Computed values

At the r²SCAN level, O vacancy near the amorphous HfO₂/amorphous InGa₃Zn₂O₈ interface (mixed Ga/In coordination (2 Ga, 1 In), 6.3 Å inside a-InGa₃Zn₂O₈ from interface 1) (remark: one site in one model; the glass itself may hold the carrier; a nearby site is lower; a lower state of another sort isn't counted; a lower structure may be missing; the same calculation in HSE06 missed its lab check) shows a defect level (+2/0) above E_V of a-InGa₃Zn₂O₈ of 1.19 eV.

At the HISS level, O vacancy near the amorphous Al₂O₃/amorphous InGa₃Zn₂O₈ interface (4.2 Å deep in the a-Al₂O₃ layer measured from interface 1, bonded to 4 Al) (remark: one site in one model; one charge is only metastable; a lower structure may be missing; the same calculation in HSE06 missed its lab check) shows a defect level (+2/+1) above E_V of a-InGa₃Zn₂O₈ of 5.06 eV and a defect level (+2/0) above E_V of a-InGa₃Zn₂O₈ of 4.51 eV.